Computed values

Crystal, Symmetry, Case, Theory, Remark, Result
Ba4Nb0.25Ta1.75O9, P6_3/m, randomly mixed alloy, r²SCAN, -, mixing energy -0.1 meV/atom; interaction parameter -0.006 eV per shared site; density 6.45 g/cm³; volume above Vegard's law 0.0 %
C2H5ClZn, Pbca, -, HSE06, -, theoretical layer band gap 4.96 eV
Ga2GeMgN4, I-42m, "Al substituting for Mg (AlMg), growth conditions giving the lowest defect formation energy", r²SCAN with HSE06 band edges, -, formation energy with Fermi level at valence band top (charge +1) -1.67 eV; formation energy with Fermi level at valence band top (charge 0) 1.73 eV
AgLaOTe, P4/nmm, La-on-Ag antisite (LaAg), r²SCAN with HSE06 band edges, -, unpaired electrons (charge +2) 0.00; unpaired electrons (charge +1) 1; unpaired electrons (charge 0) 2; unpaired electrons (charge -1) 1; unpaired electrons (charge -2) 0.00; unpaired electrons (charge -3) 1
(AgxCu1−x)2CdGeS4 (x = 0.625), Pmn2_1, randomly mixed alloy, r²SCAN, -, mean nearest neighbour distances (Ag–S) 2.53 Å; mean nearest neighbour distances (Cu–S) 2.32 Å
La6Pd13Zn4 intermetallic, Im-3m, dilute Al impurity, r²SCAN, it replaces Zn, heat of solution at saturation -0.06 eV; change of volume 0.8 Å³ per solute atom
zinc-blende aluminum phosphide, -, P-on-Al antisite (PAl), DD-RSH-CAM, -, transition level above valence band (+2/+1) 1.39 eV; transition level below conduction band (+2/+1) 1.11 eV; transition level above valence band (+1/0) 1.81 eV; transition level below conduction band (+1/0) 0.70 eV; transition level above valence band (0/-1) 2.45 eV; transition level below conduction band (0/-1) 0.06 eV
molybdenum trioxide, P6_3/m, "F substituting for O (FO), site multiplicity 6, Wyckoff letter h, frac. coords 0.01 0.28 0.25", r²SCAN with HSE06 band edges, further charges may be stable, unpaired electrons (charge +1) 0.00; unpaired electrons (charge 0) 1